Computed values

the gas-phase dissociation SiMe3(StBu) → SiMe2(StBu) + CH3 was studied in ωB97M-V//ωB97X-D3(BJ) (remark: not checked against measurements), where its bond dissociation energy at 0 K equals 3.90 eV.
Within ωB97M-V//ωB97X-D3(BJ), the gas-phase addition MoO2(acac)2 + H2 → Mo(acac)2(OH)2 (acac: acetylacetonate) is found to have a Eckart tunneling factor at the highest transition state (100 °C, singlet path) of 120, a Eckart tunneling factor at the highest transition state (200 °C, singlet path) of 7.7, a Eckart tunneling factor at the highest transition state (300 °C, singlet path) of 3.3 and a Eckart tunneling factor at the highest transition state (400 °C, singlet path) of 2.3.
GeNi2 (space group P63/mmc, No. 194) (r2SCAN lattice parameters and atomic positions) was studied in r²SCAN + SOC + Boltzmann transport with a constant mean free path (remark: not checked against measurements; the lattice has imaginary phonons at 295 K in one or more functionals), where its transverse orbital magnetoresistance Δρ/ρ (averaged over three axes, with field times mean free path at 100 T nm) equals 0.83 %, its transverse orbital magnetoresistance Δρ/ρ (averaged over three axes, with field times mean free path at 1000 T nm) equals 25 %, its longitudinal orbital magnetoresistance Δρ/ρ (averaged over three axes, with field times mean free path at 100 T nm) equals 0.38 % and its longitudinal orbital magnetoresistance Δρ/ρ (averaged over three axes, with field times mean free path at 1000 T nm) equals 10 %.
SiMe3(OEt) adsorbed on hydroxylated anatase TiO2(001), with 4.7 terminal OH per nm² (coverage 0.78 per nm², intact) was studied in r²SCAN+rVV10 (remark: the real surface's reconstruction is left out), where its shortest hydrogen bond (O-H···O, from the surface's H to the acceptor) equals 1.60 Å, its largest change in Si-O bond length on adsorption equals 0.030 Å, its largest change in C-O bond length on adsorption equals 0.025 Å and its largest change in Si-C bond length on adsorption equals -0.013 Å.
a Ga vacancy with extra H near the interface of a-Al2O3 deposited on a-InGa3Zn2O8 (distance from interface 1 into the amorphous InGa3Zn2O8: 2.2 Å) was studied in r2SCAN (remark: one site in one model; a metastable level in HSE06; the glass itself may hold the carrier; the defect moves or rebonds away from this site; includes a wider rearrangement of the stack; the same calculation in HSE06 missed its lab check), where its transition level above valence band of amorphous InGa3Zn2O8 (0/-1) equals 1.03 eV.
The etch step (*O)2SiF2 + HF(g) + H2O(g) → (*O)SiF3 + *OH + H2O(g) (HF breaking the Si-O back bond, with H2O as the proton's relay; once the site has reacted with 1 HF) on α-cristobalite SiO2(101) with 4.9 F per nm² (1.63 nm² cell) was studied in ωB97M-V//r²SCAN+rVV10 (remark: r2SCAN+rVV10 missed its lab check on barriers), where its activation barrier (from the adsorbed state) equals 0.76 eV, its transition-state energy (relative to the separated reactants) equals -0.06 eV and its reverse barrier (from the adsorbed products) equals 0.62 eV.
the reactant complex of the gas-phase oxidative addition Ru(chd)(CO)2 + NH3 → RuH(NH2)(chd)(CO)2 (singlet; chd: 1,3-cyclohexadiene) was studied in PBE0-D3(BJ)//ωB97X-D3(BJ) (remark: not checked against measurements), where its enthalpy at 298 K relative to the separated reactants equals -96.1 kJ/mol.
Within HSE06 on r²SCAN+rVV10 geometries, a free-standing (100) film of 4 cation layers cut from polar orthorhombic (Pca21) Hf0.5Zr0.5O2 (polar axis c, Hf and Zr in alternate planes, with 2 H2O taken up on each face per 26 Å² cell) (remark: the same calculation in r2SCAN+rVV10 missed its lab check) is found to have a surface energy (mean of both faces, relative to the crystal and free H2O at 0 K) of 0.02 J/m² and an energy change from the bare film (per H2O taken up, negative if favorable) of -1.102 eV.
Within PBEsol, YPtAl (space group Pnma) (r2SCAN structure, axes b < a < c) is found to have a product ρλ of resistivity and mean free path (constant mean free path, along a) of 16.6 ×10⁻¹⁶ Ω m², a product ρλ of resistivity and mean free path (constant mean free path, along b) of 16.2 ×10⁻¹⁶ Ω m², a product ρλ of resistivity and mean free path (constant mean free path, along c) of 26.4 ×10⁻¹⁶ Ω m² and a product ρλ of resistivity and mean free path (constant mean free path, from the conductivity's mean over directions) of 18.7 ×10⁻¹⁶ Ω m².
an adlayer of Me-amd on Al/Co-terminated CoAl(110) (1.6 nm² cell, Me-amd: N,N'-dimethylacetamidinate) was studied in rev-vdW-DF2 (remark: not checked against measurements; at best metastable in rev-vdW-DF2; a forced packing, past saturation; the program warned about an electronic state), where its mean formation energy per adsorbate (5.0 per nm², against CH4(g), NH3(g) and H2(g)) equals 4.69 eV.
the reaction CH2NH* → CH2N* + H* on Ni(111) was studied in harmonic transition-state theory on RPBE//rev-vdW-DF2, where its log10 of the forward rate constant in s⁻¹ (200 °C) equals 6.5, its log10 of the forward rate constant in s⁻¹ (300 °C) equals 7.7, its log10 of the forward rate constant in s⁻¹ (400 °C) equals 8.6, its log10 of the backward rate constant in s⁻¹ (300 °C, per site at unit coverages) equals 2.7 and its log10 of the reaction probability per collision from the gas (300 °C) equals -6.6.
Within rev-vdW-DF2 on r²SCAN+rVV10 geometries, one Ti atom on suspended monolayer 1H-MoS2 where the two S atoms of one column are both exchanged for O (remark: the same calculation in r2SCAN+rVV10 missed its lab check) is found to have an energy relative to the free atom (at the transition state for passing through) of -1.53 eV and an energy relative to an adatom on the pristine sheet (at the transition state for passing through) of 1.19 eV.
the gas-phase reaction HfCl4 + cyclo[CH2SiH2CH2SiH2] → Hf(CH2SiH2CH2SiH2Cl)Cl3 (second reactant: a molecular model of a carbosilane ring of two Si; surface modeled: a low-k organosilicate) was studied in transition-state theory with Eckart tunneling on PBE0-D3(BJ)//ωB97X-D3(BJ) (remark: not checked against measurements; another of the model's groups binds in the highest saddle, which may lie too low), where its log10 of the rate constant in cm³ molecule⁻¹ s⁻¹ (100 °C, high-pressure limit) equals -27.7, its log10 of the rate constant in cm³ molecule⁻¹ s⁻¹ (200 °C, high-pressure limit) equals -25.0, its log10 of the rate constant in cm³ molecule⁻¹ s⁻¹ (300 °C, high-pressure limit) equals -23.2 and its log10 of the rate constant in cm³ molecule⁻¹ s⁻¹ (400 °C, high-pressure limit) equals -21.9.
Within transition-state theory on r²SCAN+rVV10, a lone iridium adatom at a B step on Ir(111) whose edge has silicon in every second site (remark: this method missed its lab check on barriers; the adatom is metastable, as it's lower once it enters or rearranges the surface; the added element's arrangement is assumed) is found to have a rate per path of hopping along the step's foot (25 °C) of 5.3e-12 s⁻¹, a rate per path of hopping along the step's foot (100 °C) of 3.2e-07 s⁻¹, a rate per path of hopping along the step's foot (250 °C) of 0.088 s⁻¹ and a rate per path of hopping along the step's foot (400 °C) of 92 s⁻¹.
A C atom (in C2H2; bonded to H and C, and to Si of the surface; one of 2 alike) of reacted C2H2 (inserted into a surface Si-Si bond) on Si(100)-(2×1), with one H on each dimer atom (coverage 0.85 per nm²) was studied in r²SCAN+rVV10 (remark: other products may be lower), where its bond length C-H equals 1.09 Å, its bond length C-C equals 1.34 Å, its bond length C-Si (to the surface) equals 1.87 Å and its height above the adsorbate-free surface's top heavy atom equals 1.5 Å.
the reaction Ta(N(CH3)2)5(NH2)* → Ta(N(CH3)2)5(NH)* + H* on N-terminated ε-TaN(10-11) was studied in r²SCAN+rVV10//rev-vdW-DF2 (remark: the same calculation in rev-vdW-DF2 missed its lab check), where its activation barrier from the adsorbed reactant equals 0.91 eV.